{"compound": "4H-SiC", "space_group": "P63mc", "system": "B on C's site next to Mg on Si's site, on the quasi-cubic site of C and the quasi-cubic site of Si, net spin 1 μB at charge -2 and 0 μB at charge -3", "method": "HSE06 hybrid DFT", "remark": "the pair isn't bound at some charges; such energies were too low in their lab check", "vertical photoionization energy (electron release from charge -3) [eV]": 0.46, "vertical emission energy if radiative (hole capture at charge -3) [eV]": 2.68}
{"compound": "cubic Y₂O₃", "space_group": "Ia3̄", "system": "silicon replacing yttrium (Si_Y), on the Y site with 6 O neighbours at a mean 2.28 Å, net spin 1 μB at charge +2 and 0 μB at charge +1", "method": "HSE06 hybrid DFT", "remark": "the host also self-traps holes; such energies were too low in their lab check", "vertical photoionization energy (hole release from charge +2) [eV]": 2.00}
{"compound": "m-HfO₂", "system": "aluminum–vacancy defect pair (Al_Hf–V_O), on the O site with 3 Hf neighbours at a mean 2.08 Å, net spin 1 μB at charge +2 and 0 μB at charge +1, in a metastable form at charge +1", "method": "HISS", "remark": "the host also self-traps holes; such values missed their lab check", "vertical photoionization energy (hole release from charge +2) [eV]": 2.88}
{"compound": "monoclinic ZrO2", "space_group": "P21/c", "system": "Se on O's site, on the O site with 3 Zr neighbours at a mean 2.09 Å, net spin 0 μB at charge +4 and 1 μB at charge +3, in a metastable form at charge +4", "method": "r2SCAN meta-GGA", "remark": "it has rearranged away from the named sites; one charge is never the lowest (negative U); the host also self-traps holes; such energies were too low in their lab check", "vertical photoionization energy (hole release from charge +4) [eV]": 2.75}